* MoTeO₆ (space group R3̄): r²SCAN, of the electrons alone, at long wavelengths birefringence 0.072, refractive index 2.512